Simulation summary

1. zinc-blende gallium phosphide, N–H defect pair (N_P–H_i), charge -1, C2v symmetry: r²SCAN (remark: the cell may be too small) mean H–Ga distance over 2 neighbors of the defect H atom in a 64-site cell with one k-point 1.770 Å, mean N–Ga distance over 2 neighbors of the defect N atom in a 64-site cell with one k-point 1.997 Å, total magnetic moment (spin contribution) 0 Bohr magnetons